r²SCAN run on intermetallic La2IrAl8 (P4/mmm) finished: mean La Bader volume = 21.9 Å³, mean Ir Bader volume = 41.9 Å³, mean Al Bader volume = 17.1 Å³
r²SCAN run on niobium iron boride (Nb2FeB2) (Immm) finished: mean Nb Bader volume = 12.7 Å³, mean Fe Bader volume = 11.5 Å³, mean B Bader volume = 9.9 Å³
r²SCAN run on strontium thallium silicide (Sr2TlSi2) (Cmmm) finished: mean Sr Bader volume = 20.7 Å³, mean Tl Bader volume = 42.7 Å³, mean Si Bader volume = 28.0 Å³
r2SCAN+rVV10 run on C4H2BrIN2 (Pnma) finished: mean C Bader volume = 8.9 Å³, mean H Bader volume = 5.6 Å³, mean N Bader volume = 15.7 Å³, mean I Bader volume = 43.0 Å³, mean Br Bader volume = 35.7 Å³
r²SCAN run on BaSrPtAu (P3m1) finished: mean Ba Bader volume = 29.1 Å³, mean Sr Bader volume = 22.4 Å³, mean Pt Bader volume = 35.6 Å³, mean Au Bader volume = 36.0 Å³
r²SCAN run on LaYMg2 (P4/mmm) finished: mean La Bader volume = 32.6 Å³, mean Y Bader volume = 24.8 Å³, mean Mg Bader volume = 30.2 Å³
r²SCAN run on lanthanum nickel silicide (LaNi2Si2) (I4/mmm) finished: mean La Bader volume = 19.9 Å³, mean Ni Bader volume = 14.2 Å³, mean Si Bader volume = 16.6 Å³
r²SCAN run on intermetallic BaMg4Al (Pmma) finished: mean Ba Bader volume = 32.9 Å³, mean Mg Bader volume = 19.1 Å³, mean Al Bader volume = 58.8 Å³